First-principles data

With HSE06 hybrid DFT, we obtain for substitutional Zn on the Al site (site 2 of 2) in D022 Al₃V (1 of 27 replaced) a DOS near EF (about ±0.4 eV) of 0.245 states/eV per atom.
With HSE06 hybrid DFT, we obtain for substitutional Ag on the Mg site in Cu₂Mg₂Sn₂Sr [R3̄m, No. 166] (1 of 8 replaced) a DOS near EF (about ±0.4 eV) of 0.173 states/eV per atom.
With r2SCAN+rVV10, we obtain for substitutional Mn on the Cu site (site 1 of 3) in CoCu₅Sn₆ [R3̄, No. 148] (1 of 20 replaced) a DOS near EF (about ±0.4 eV) of 0.423 states/eV per atom and a highest spin moment of any atom of 3.511 μ_B.
Calculations on substitutional La on the Ti site in C11b PdTi₂ (25% La doping) with DFT (PBEsol) yield a DOS near EF (about ±0.4 eV) of 1.152 states/eV per atom.
Calculations on N substituting for B (next to 6 B) in B13C2 [R-3m] (7.69% N) with TM yield a DOS near EF (about ±0.4 eV) of 0.066 states/eV per atom.
With TM, we obtain for NiAl [P-3m1] a DOS near EF (about ±0.4 eV) of 1.120 states/eV per atom.
Calculations on substitutional Ir on the Co site in CoMgRuTa [F4̄3m, No. 216] (1 of 8 replaced) with WC yield a DOS near EF (about ±0.4 eV) of 0.308 states/eV per atom.
With AM05, we obtain for substitutional Au on the Co site (next to 9 Co and 3 Rh) in Co₂Rh₂Ru [P3m1, No. 156] (25% Au doping) a DOS near EF (about ±0.4 eV) of 1.255 states/eV per atom, an electron spin polarization in an energy window around EF of -9.48 %, a total magnetic moment per cell of 4.793 μ_B and a highest spin moment of any atom of 1.719 μ_B.
With DFT (PBEsol), we obtain for the neutral C self-interstitial in CS₅Y₅ [P1̄, No. 2] (periodic cell with 33 atoms) a DOS near EF (about ±0.4 eV) of 0.154 states/eV per atom.
Calculations on substitutional Mn on the Cr site (site 2 of 2) in C₃CrTaTi [Cm, No. 8] (1 of 4 replaced) with DFT (PBEsol) (remark: doubtful: the cells may differ in a second way, such as a distortion that only some of them made, so their differences needn't come from the stated change) yield a DOS near EF (about ±0.4 eV) of 0.313 states/eV per atom, an electron spin polarization in an energy window around EF of 4.82 %, a total magnetic moment per cell of 3.209 μ_B and a highest spin moment of any atom of 1.986 μ_B.
With DFT (PBEsol), we obtain for La₃N₆W₂ [I4/mmm, No. 139] a DOS near EF (about ±0.4 eV) of 0.359 states/eV per atom.
Calculations on AlIn₂Sc₃ [P4/mmm, No. 123] with HSE12 yield a DOS near EF (about ±0.4 eV) of 0.505 states/eV per atom.
With r2SCAN+SOC, we obtain for substitutional Ta on the Cu site in CuO₃Sr₂ [Immm, No. 71] (1 of 5 replaced) a DOS near EF (about ±0.4 eV) of 0.159 states/eV per atom.
Calculations on a neutral Mn vacancy in YMn2Al2C [P4/mmm] (24-atom cell) with DFT (PBEsol) (remark: doubtful) yield a DOS near EF (about ±0.4 eV) of 0.615 states/eV per atom, an electron spin polarization in an energy window around EF of -10.83 %, a total magnetic moment per cell of 3.885 μ_B and a highest spin moment of any atom of 1.772 μ_B.
Calculations on B₂CrTa [Pm, No. 6] with TASK yield a DOS near EF (about ±0.4 eV) of 0.458 states/eV per atom.
Calculations on AsCo₆P₅Ta₃ [P31m, No. 157] (intermediate pair configuration) with DFT (PBEsol) yield a DOS near EF (about ±0.4 eV) of 0.597 states/eV per atom and a pairwise interaction energy ΔE_int (positive = repulsive) of -0.031 eV.
With HSE06 hybrid DFT, we obtain for Mo substituting for V in A15 V3Sn [Pm-3n] (16.7% Mo) a DOS near EF (about ±0.4 eV) of 0.702 states/eV per atom.
With OFR2, we obtain for Co₂Lu₄Mg₃ [P2/m, No. 10] a DOS near EF (about ±0.4 eV) of 0.843 states/eV per atom.
With DFT-LDA, we obtain for Ag₅NiPt₂ [Cmmm, No. 65] a DOS near EF (about ±0.4 eV) of 0.888 states/eV per atom and a highest spin moment of any atom of 0.000 μ_B.
With DFT (PBEsol), we obtain for a neutral Sr vacancy in Pd₄SiSr [Pmma, No. 51] (periodic cell with 24 atoms) a DOS near EF (about ±0.4 eV) of 0.413 states/eV per atom.
With PBEsol+SOC, we obtain for a sheet of FePd2O6 a DOS near EF (about ±0.4 eV) of 0.384 states/eV per atom, a highest spin moment of any atom of 1.803 μ_B and a maximum absolute local orbital moment of 0.086 μ_B.
With AM05, we obtain for B2 CoTi [Pm3̄m, No. 221] a DOS near EF (about ±0.4 eV) of 1.224 states/eV per atom, an electron spin polarization in an energy window around EF of 10.53 % and a highest spin moment of any atom of 0.747 μ_B.
Calculations on CuFe₃Rh₄ [P4/mmm, No. 123] with N12 yield a DOS near EF (about ±0.4 eV) of 1.054 states/eV per atom, an electron spin polarization in an energy window around EF of -4.46 % and a highest spin moment of any atom of 2.986 μ_B.
With revTPSS, we obtain for AlMo₄W [C2/m, No. 12] a DOS near EF (about ±0.4 eV) of 0.586 states/eV per atom.